First-principles data

| formula | symmetry | case | functional | magnetic moment [μB/atom] |
|---|---|---|---|---|
| Hf₂ZrMoO₈ | P4̄2m, tetragonal | - | DFT (LDA) | 0.2 |
| NiCo₅Al₄ | P4/mmm, tetragonal | under 5 GPa | DFT (r2SCAN) | 0.3 |
| Fe5Ge | P-3m1 | spins ferromagnetic | DFT (r2SCAN) | 2.2 |
| TiCo | Pm-3m | - | rev-vdW-DF2 | 0.3 |